DFT results

monoclinic GaAsP₂ in Cm, No. 8, two-dimensional crystal, 1 layer by PBE+D3(BJ) (remark: doubtful) -> electron affinity (EA) 5.16 eV
L21 InAu₂Lu, lead replacing indium (PbIn), 1 in 8 by r2SCAN -> substitution energy 0.65 eV